Computed values

Crystal, Space group, Case, Theory, Remark, Result, experiment
CsHgBrI2, P21/m, "(010) surface, 10.1 Å film", DFT-r2SCAN, -, conduction band minimum below the vacuum level 3.74 eV, -
Cr (chromium), Pm-3n, "(001) facet, 8.4 Å thick film", DFT-HSE06, -, computed bandgap 0.00 eV, "bulk Cr (bcc, Im-3m): band gap = 0 eV (a metal, no gap)"
CaNi2Ga, P63/mmc, -, DFT (LDA), -, DOS near E_F (about ±0.2 eV) 0.627 states/eV per atom, -
Pd2Au2Bi, P4/mbm, "(100) surface, 7.2 Å film", DFT-r2SCAN, "doubtful: the cells may differ in a second way, such as a distortion that only some of them made, so their differences needn't come from the stated change", γ_surf 0.81 J/m², -
Ga3Al3AuLa, P4mm, -, DFT (LDA), doubtful: it includes the strain energy of another functional's geometry, enthalpy of mixing ΔH_mix from the P4/mmm end members LaAuGa6 and LaAuAl6 -34.21 meV/atom, -
Ca3Mg4, P63/m, "(0001) surface, 8.2 Å film", rMS-RPBEl, doubtful: it includes the strain energy of another functional's geometry, γ_surf 0.50 J/m², -
Zn2Pt2RhIrSc2, P-4m2, -, OFR2, doubtful: it includes the strain energy of another functional's geometry, enthalpy of mixing ΔH_mix from the F-43m end members ScRhPtZn and ScIrPtZn -0.548 meV/atom, -
ZnAu2Ca2, P4/mbm, "(100) facet, 3.7 Å thick film", MS0, -, work function Φ 2.79 eV, -